wurtzite AlN [P63mc], O on N's site next to Ti on Al's site, charge +1, spin 1/2, about Cs symmetry, nucleus: N with 3 Al at 1.88 to 1.89 Å and 1 Ti at 2.07 Å, 2.07 Å from the atom with the most spin by PBEsol on HSE06 geometries -> a$_{iso}$(¹⁴N) -3.42 MHz, axial part b of the ¹⁴N hyperfine interaction (A∥ = a$_{iso}$ + 2b) 1.59 MHz, quadrupolar coupling constant C$_{Q}$ for nitrogen-14 0.25 MHz, Voronoi spin population of the atom 0.037 electrons
wurtzite GaN [P63mc], Be on Ga's site next to Zn on Ga's site, charge -1, spin 1/2, about C1 symmetry, nucleus: N with 1 Be at 1.81 Å, 2 Ga at 1.95 to 1.96 Å and 1 Zn at 2.30 Å, with the most spin by HSE -> a$_{iso}$(¹⁴N) 21.8 MHz, axial part b of the ¹⁴N hyperfine interaction (A∥ = a$_{iso}$ + 2b) 32.0 MHz, quadrupolar coupling constant C$_{Q}$ for nitrogen-14 4.79 MHz, quadrupolar asymmetry parameter η$_{Q}$ 0.25, Voronoi spin population of the atom 0.688 electrons, atomic s spin population ρ$_{s}$ (PAW sphere) 0.017 electrons
h-BN, beryllium-beryllium pair ($\mathrm{Be_{B}}$–$\mathrm{Be_{B}}$), at the measured lattice, charge +1, spin 3/2, about C1 symmetry, nucleus: N with 1 B at 1.43 Å and 2 Be at 1.58 to 1.62 Å, with the most spin by HSE -> a$_{iso}$(¹⁴N) 7.98 MHz, axial part b of the ¹⁴N hyperfine interaction (A∥ = a$_{iso}$ + 2b) 11.6 MHz, quadrupolar coupling constant C$_{Q}$ for nitrogen-14 5.78 MHz, quadrupolar asymmetry parameter η$_{Q}$ 0.30, Voronoi spin population of the atom 0.760 electrons, atomic s spin population ρ$_{s}$ (PAW sphere) 0.018 electrons